Calculated properties

| Formula | Space group | System | Theory | Remark | Result |
|---|---|---|---|---|---|
| SiH2I2(ads) → SiHI2(ads) + H(ads) on Si-terminated IrSi(011), axes b < a < c, at an F precoverage of 5.1 nm⁻² | - | in-plane cell area 1.57 nm² | harmonic transition-state theory on optB88-vdW//rev-vdW-DF2 | the same calculation in rev-vdW-DF2 missed its lab check on clean surfaces' barriers; it may split as it lands; the saddle is mainly another motion than the bond's breaking | base-10 logarithm of the forward reaction rate constant in s⁻¹ at 200 °C 11.1; base-10 logarithm of the forward reaction rate constant in s⁻¹ at 300 °C 11.3; base-10 logarithm of the forward reaction rate constant in s⁻¹ at 400 °C 11.4 |
| anatase TiO2 | - | platinum in an interstitial position, at the global minimum of its migration energy profile | HSE | not checked against measurements | relaxation volume at charge +2, Fermi level at the top of the valence band 10.6 Å³; trace of the relaxation volume tensor for q = +2, E_F at the CBM 10.2 Å³ |
| Ru(CH3)Cl3 + Al(CH3)3 → Ru(CH3)2Cl2 + Al(CH3)2Cl (gas-phase ligand exchange) | - | - | ωB97X-D3(BJ) | - | length of the reacting Al–C bond in the second reactant 1.96 Å; Mayer bond order (MBO) of the reactive Al–C bond in the second reactant 1.05; Al Hirshfeld charge (reactant 2) 0.59 e |
| amorphous indium gallium zinc oxide with an atomic ratio of In:Ga:Zn = 2:3:1 | - | Ga atom (bonded to 5 O; 3.96 Å from the defect) at an O vacancy holding one H (charge -1; as H on metal; the missing O was bonded to 2 In, 1 Ga and 1 Zn; nearest metals In at 1.7 Å, Zn at 2.2 Å, Ga at 2.3 Å, In at 3.1 Å and Ga at 3.4 Å) | LAK on r2SCAN geometries | such values missed their lab check; a learned potential made the glass; it may ionize in a larger cell; metals trap two of the electrons, and in HSE06 such forms are almost never as stable as charge +1 | ⁷¹Ga quadrupole coupling constant (C_Q) -10.0 MHz |
| HfZrO4 | Pc | carbon dopant on an oxygen site adjacent to a lanthanum dopant on a zirconium site, polar orthorhombic phase, Hf and Zr in alternate (001) planes, charge 0, spin 1/2, on the O site with 1 Hf and 2 Zr at a mean 2.11 Å, about C1 symmetry, nucleus: La with 7 O at 2.33 to 2.97 Å and 1 C at 2.53 Å, part of the defect, 2.53 Å from the atom with the most spin | PBEsol on HSE06 geometries | - | N↑ − N↓ in the atom's Voronoi cell 0.029 electrons |
| gaseous SiHClBr | - | name: bromochlorosilyl radical | G0W0@ωB97X-D3(BJ)//ωB97X-D3(BJ) | not checked against measurements | E_B of occupied level 7 (numbered from the HOMO, degenerate levels grouped) 13.8 eV; E_B of occupied level 8 (numbered from the HOMO, degenerate levels grouped) 14.1 eV; E_B of occupied level 9 (numbered from the HOMO, degenerate levels grouped) 14.4 eV; E_B of occupied level 10 (numbered from the HOMO, degenerate levels grouped) 17.4 eV; E_B of occupied level 11 (numbered from the HOMO, degenerate levels grouped) 17.9 eV; E_B of occupied level 12 (numbered from the HOMO, degenerate levels grouped) 24.6 eV |
| W | Pm-3n | dissolved Li | optB86b-vdW on r2SCAN geometries | the same calculation in r2SCAN missed its lab check on differences between solutes | equilibrium vacancy-mechanism diffusion activation energy Q, measured from its lowest-energy site 5.85 eV |
| GaAs | F-43m | P on Ga's site at the Ga core of the 30° Shockley partial, Burgers vector 1/6⟨112⟩, line along ⟨110⟩, glide plane (111), core structure: glide set, with its core atoms paired along the line, one defect per 16.0 Å of line | r²SCAN | this method missed its lab check in Si; includes the potential of a charged line, which depends on the cell | defect–dislocation binding energy for q = +2, positive for attraction 1.63 eV; defect–dislocation binding energy for q = +1, positive for attraction 1.46 eV |
| WSi2(110)/w-Al0.86Sc0.14N(0001)/WSi2(110) heterostructure under short-circuit boundary conditions | - | 8 cation planes thick, ordered alloy with zigzag chains of the rarer cation, tetragonal WSi2 strained to fit the film, abrupt single-domain model | PBEsol with a finer k-mesh on r2SCAN+rVV10 geometries | the same calculation in HSE06 missed its lab check; the electrode is strained by up to 7.7%; an electrode reconstructed | n-type Schottky barrier with polarisation pointing away from the interface 1.39 eV; conduction-band offset from the electrode Fermi level (P toward the interface) 1.78 eV; p-type Schottky barrier with polarisation pointing away from the interface 2.12 eV; hole injection barrier at the electrode to which the polarization points 1.73 eV |
| SiH3N(CH3)2 adsorbed on a silicon-terminated Mo3Si(110) slab precovered with 16.3 oxygen atoms per nm² | - | in-plane cell area 1.35 nm² | optB88-vdW//rev-vdW-DF2 | the same calculation in rev-vdW-DF2 missed its lab check on clean surfaces; the surface itself rearranges; the layer rearranges into a lower form than its reference; it may split as it lands; the search may have missed a lower arrangement of the layer; may include a further rebuilding of the surface; it binds differently on the clean surface | change in adsorption energy relative to the clean surface (positive = weaker binding) -0.40 eV |
| MoO2Br2(ads) → MoOBr2(ads) + O(ads) on MoSi2(112) (tetragonal, Si termination, Mo precoverage 19.4 nm⁻²) | - | in-plane cell area 1.24 nm² | harmonic transition-state theory on r2SCAN+rVV10//rev-vdW-DF2 | the same calculation in rev-vdW-DF2 missed its lab check on clean surfaces' barriers; the surface itself rearranges; an adsorbed state may be short-lived; it may split as it lands; the barrier may be far too high, as the path may not begin at the reactant's lowest pose; may be too fast, as any rise to the separated fragments isn't counted | base-10 logarithm of the forward reaction rate constant in s⁻¹ at 200 °C -0.2; base-10 logarithm of the forward reaction rate constant in s⁻¹ at 300 °C 2.1; base-10 logarithm of the forward reaction rate constant in s⁻¹ at 400 °C 3.8 |
| beta-Si3N4 | P63/m | aluminum dopant on a silicon site adjacent to a titanium dopant on a silicon site, charge 0, spin 1/2, about C1 symmetry, nucleus: Al with 4 N at 1.81 to 1.90 Å, part of the defect, 1.9 Å from the atom with the most spin | HSE | the isotropic part lacks core polarization | ²⁷Al principal hyperfine constant A_ii (smallest in magnitude) -18.5 MHz; intermediate-magnitude principal value of the ²⁷Al hyperfine tensor -19.7 MHz; aluminum-27 A-tensor principal value with the largest magnitude -20.0 MHz |
| wet-etch step in which aqueous OH⁻ and N(CH3)4⁺ together break the Si-Ge bond of the SiGe model SiH3-GeH3 | - | 1 M pre-complexed etchant, +3 explicit H2O, associative route | B3LYP-D4/C-PCM | this method missed its lab check; ωB97M-V's barriers for Ge and SiGe are far above those from measured etch rates | free energy rise between the two structures that determine the ωB97M-V barrier (25 °C) 56.4 kJ/mol |
| AlClI2 on η2-CuAl(001) with mixed Al/Cu termination (cell axes ordered b < c < a) | - | - | rev-vdW-DF2 | - | ZPE change on adsorption 0.01 eV; net charge of the adsorbed species by Bader analysis -0.41 e; adsorption-induced work function change at a coverage of one adsorbate per 1.23 nm² 0.65 eV; ω_max of the adsorbate (harmonic) 490 1/cm |
| dried amorphous SiO2, with strained, exposed Si and 1.4 free OH per nm² | - | reaction O-H* + AlMe3 → O-AlMe2* + CH4 (first ligand exchange), A = 1.45 nm² per surface cell | ωB97M-V//r2SCAN+rVV10 | r2SCAN+rVV10 missed its lab check on barriers; one patch of a glass that a learned potential made | ΔE‡ (from the adsorbed state) 0.52 eV; relative energy of the transition state (zero = separated reactants) -0.52 eV; reverse activation barrier measured from the adsorbed final state 1.92 eV |
| C-type Y2O3 | - | zirconium dopant on an yttrium site adjacent to an oxygen interstitial, charge +1, on the Y site with 6 O at 2.25 to 2.33 Å, atom: Zr with 7 O at 2.12 to 2.22 Å, part of the defect | PBEsol ΔSCF on r2SCAN geometries | such values missed their lab check, which had only other elements | Zr 3d XPS chemical shift vs. Zr on the Y site (q = +1) -0.12 eV |
| Al2O3 on GaN(0001) | - | N dangling bond (backed by three Ga) with O in place of the N (charge 0; 1.2 Å into the GaN from the interface at the N face (000-1) of GaN; nearest its centre are O at 0.0 Å, Ga at 1.9 Å and Ga at 1.9 Å) in a stack | PBEsol on HSE06 geometries | atoms' shifts narrowly missed their lab check; one small model of the interface; the glass has partly ordered | defect-induced O 1s BE shift in the initial-state approximation (one atom, 3.6 Å from the defect center) -0.08 eV |
| hydroxylated m-HfO2(-111) with 2.3 terminal and 2.3 bridging OH groups per nm² | - | those unreacted O-H bonds that were held in place (5 per cell) around the step O-MoO2Cl* + H2O → O-MoO2(OH)* + HCl (earlier: MoO2Cl2 binds at O-H and loses Cl as HCl), in-plane cell area of 1.3 nm² | finite-field PBEsol | not checked against measurements; the product may have lower forms; each bond is taken as a local mode | total infrared stretching intensity after the reaction step, polarised perpendicular to the surface 97 km/mol |
| otherwise H-terminated C(111) diamond surface | - | reaction PH2* → PH* + H* (decomposition of an adsorbed fragment; the group's H moves to a surface C atom that is two bonds from its site) at two neighbouring top atoms (C-PH2 and bare C), in-plane supercell area of 0.88 nm² | rev-vdW-DF2//r2SCAN+rVV10 | not checked against measurements | reaction energy ΔE -0.81 eV |
| TaP | I41md | free-standing 2.85 nm thick (001) film, 20 atomic layers, unlike faces with the top one Ta-terminated, 300 K, current along the more conductive in-plane <100> axis | PBEsol + non-self-consistent spin-orbit coupling on rescaled r2SCAN geometries | not checked against measurements; functionals differ widely on its moments | conductance per unit width in the ballistic limit 11.4 G₀/nm; ballistic conductance per unit cross-sectional area 0.312 ×10¹⁵ S/m²; ratio of ballistic conductance per cross-sectional area to that of the bulk 8.72; bulk-normalized conductivity (CRTA, same τ as bulk) 7.43 |
| gas-phase exchange Pt(CH3)2(cod) + SiH2Cl2 = PtH(CH3)(cod) + SiHCl2CH3 | - | cod: 1,5-cyclooctadiene | PBE0-D3(BJ)//ωB97X-D3(BJ) | not checked against measurements; part of the path wasn't followed, so the barrier may be higher | singlet TS enthalpy at 298 K with respect to the isolated reactants (step 2 of 2) 42.4 kJ/mol |
| *CH3F → *CH3 + *F over Ir(100) | - | - | RPBE//rev-vdW-DF2 | - | saddle-point energy with respect to the gaseous reactant 1.82 eV |
| GaN | - | aluminum dopant on a gallium site adjacent to a manganese dopant on a gallium site, charge 0, spin 2, about Cs symmetry, nucleus: N with 1 Al at 1.87 Å, 2 Ga at 1.94 Å and 1 Mn at 2.02 Å, 2.02 Å from the atom with the most spin | DD-PBE0 on HSE06 geometries | - | a_iso(¹⁴N) 2.64 MHz; axial part b of the ¹⁴N hyperfine interaction (A∥ = a_iso + 2b) 0.68 MHz; ¹⁴N NQCC -1.35 MHz; N↑ − N↓ in the atom's Voronoi cell 0.069 electrons |
| reaction Al(CH3)3(g) + 1/4 [CuCl]4(g) → Cu(s) + Al(CH3)2Cl(g) + CH3(g) | - | - | rev-vdW-DF2 | this method missed its lab check, putting depositions too far uphill | electronic reaction energy ΔE_r 0.46 eV; thermodynamic driving force as ΔG of reaction at 200 °C, each gas at 1 bar -0.07 eV; thermodynamic driving force as ΔG of reaction at 300 °C, each gas at 1 bar -0.17 eV; thermodynamic driving force as ΔG of reaction at 400 °C, each gas at 1 bar -0.26 eV |
| CH3OH* → CH3O* + H* on the Al-terminated Ni2Al3(10-11) surface | - | - | optB88-vdW//rev-vdW-DF2 | the same calculation in rev-vdW-DF2 missed its lab check | activation energy from the adsorbed reactant 0.23 eV; saddle-point energy with respect to the gaseous reactant -0.72 eV |
| amorphous In-Zn oxide (In:Zn = 1:1) | - | O atom (bonded to 4 Zn; 2.55 Å from the defect) at an O vacancy with one H 2.3 Å away (charge -1; as H on metal; the missing O was bonded to 1 In and 3 Zn; the metals nearest to the vacant site are In at 1.5 Å, Zn at 1.7 Å, Zn at 1.9 Å, Zn at 2.4 Å and Zn at 3.4 Å) | r²SCAN | not checked against measurements; a learned potential made the glass; it may ionize in a larger cell; metals trap two of the electrons, and in HSE06 such forms are almost never as stable as charge +1; without the cell's charged background, about 0.2 eV higher per unit of positive charge; with the core hole its sign may differ | initial-state ΔBE(O 1s) vs. the O mean in the defect-free film 0.14 eV; initial-state O 1s core-level binding energy shift relative to the same atom in the defect-free structure -0.18 eV |
| AlAs | - | aluminum vacancy adjacent to hydrogen in an interstitial position, global-minimum configuration found for each charge state | HSE | not checked against measurements | relaxation volume at charge -1, Fermi level at the top of the valence band -3.0 Å³; trace of the relaxation volume tensor for q = -1, E_F at the CBM 0.3 Å³; (dE_f/dε_∥)_min over orientations, (001) biaxial strain, tension positive, q = -1, E_F = E_VBM -7 meV/%; maximum dE_f/dε over defect orientations for biaxial tensile strain in the (001) plane, q = -1, E_F at the VBM 26 meV/%; strain derivative of the defect formation energy for uniaxial stress along [110] (tensile strain positive), charge state -1, E_F at the VBM, minimum over defect orientations -19 meV/%; formation energy change per unit tensile strain under [110] uniaxial stress, highest value over orientations, q = -1, E_F at the valence band maximum 25 meV/% |
| non-crystalline In2O3 | - | In atom (bonded to 6 O; 3.83 Å from the defect) at an O vacancy (charge 0; the missing O was bonded to 4 In; nearest metals In at 2.0 Å, In at 2.1 Å, In at 2.3 Å, In at 2.8 Å and In at 3.4 Å) | r²SCAN | such values missed their lab check, which had only other elements; a learned potential made the glass; the structure isn't a minimum in HSE06; it may ionize in a larger cell | C_Q(¹¹⁵In) 182 MHz; η (EFG) 0.61 |
| GaP | - | diffusion of interstitial zinc, path: the lowest for long-range travel, charge 0 | r²SCAN | a rival form or path lies close; not checked against measurements | energy barrier to migration with the cell volume changed hydrostatically by -1.5% 1.079 eV; energy barrier to migration with the cell volume changed hydrostatically by +1.5% 1.095 eV; activation energy for migration in the most favorable orientation, (001) biaxial strain of -2% 0.947 eV; activation energy for migration in the most favorable orientation, (001) biaxial strain of +2% 1.018 eV; E_m under [110] uniaxial stress at -1% strain (most favourable orientation) 1.046 eV; E_m under [110] uniaxial stress at +1% strain (most favourable orientation) 1.074 eV |
| amorphous InZnO_x (In/Zn = 1/5) | - | Zn atom (neighbours O at 1.94, 1.97, 1.97 and 1.99 Å; nearest metal Zn at 2.76 Å; 2.33 Å from the defect) at interstitial H (charge +1; as a hydroxyl; nearest metals Zn at 2.3 Å, Zn at 2.3 Å, Zn at 2.6 Å, Zn at 2.6 Å and Zn at 2.7 Å) | LAK on r2SCAN geometries | such values missed their lab check; a learned potential made the glass | C_Q (e²qQ/h) of ⁶⁷Zn 13.6 MHz; η (EFG) 0.64 |
| gas-phase abstraction Ru(Me-amd)2(CO)2 + OH → Ru(CH3NC(CH3)NCH2)(Me-amd)(CO)2 + H2O | - | Me-amd: N,N'-dimethylacetamidinate | collision theory for hard spheres 5 Å across | not checked against measurements; no saddle was found, and the real rate may be far lower | log10 of an upper bound on the high-pressure-limit rate coefficient in cm³ molecule⁻¹ s⁻¹ at 100 °C -9.3; log10 of an upper bound on the high-pressure-limit rate coefficient in cm³ molecule⁻¹ s⁻¹ at 200 °C -9.2; log10 of an upper bound on the high-pressure-limit rate coefficient in cm³ molecule⁻¹ s⁻¹ at 300 °C -9.2; log10 of an upper bound on the high-pressure-limit rate coefficient in cm³ molecule⁻¹ s⁻¹ at 400 °C -9.1 |
| amorphous indium gallium zinc oxide with an atomic ratio of In:Ga:Zn = 1:1:4 | - | O atom (bonded to 1 In, 1 Ga and 2 Zn at 1.85 to 2.09 Å), non-defective cell, melt-quench realization 6 | LAK on r2SCAN geometries | such values missed their lab check; a learned potential made the glass | ¹⁷O C_Q 2.19 MHz |